DFT results

When aqueous-phase [PbCl₃(H₂O)]− (singlet seesaw complex) is calculated with B3LYP-D4/C-PCM with 12 explicit outer waters, the average lead–chlorine bond length is 2.791 Å, the ⟨r(Pb–OH2)⟩ is 2.809 Å, the number of solute–H···OH₂ hydrogen bonds to the outer waters is 2 and the number of H-bonds accepted by the solute from the outer waters is 7.
We ran r²SCAN on C on O's site next to N on O's site in monoclinic HfO2 (P21/c) (charge +2, at a 3-fold site of O, C1 symmetry, atom: the defect's C, with 1 N and 2 Hf as neighbours) and found that its on-site force constant along the stiffest axis (all other atoms fixed) is 72.8 eV/Å², its on-site force constant along the intermediate principal axis (all other atoms fixed) is 12.2 eV/Å² and its lowest eigenvalue of the single-atom Hessian (all other atoms frozen) is 6.00 eV/Å².